## Si adatom on Si-terminated fluorite CoSi2(111), ideal bulk truncation, energetically most favorable termination
r2SCAN meta-GGA results
remark: not checked against measurements; its lowest form is Si on Co's site plus Co adatom; this ideal face wouldn't be stable in equilibrium
modulus of the imaginary vibrational frequency at the saddle point: 2.4 THz

## Pd atom adsorbed on the mixed Pd–Si termination of Fe2P-type Pd2Si(0001), ideal bulk truncation, energetically most favorable termination
r2SCAN meta-GGA results
remark: not checked against measurements; the crystal distorts easily, so it may depend on the cell
modulus of the imaginary vibrational frequency at the saddle point: 1.2 THz